Computed values

Crystal & Space group & Method & Remark & Maximum zone-center phonon frequency (no LO-TO splitting) [cm^-1] \\
\hline
ZrNbC2 & P-6m2 & PET-OMat-S (machine-learned potential) & without LO-TO splitting & 618 \\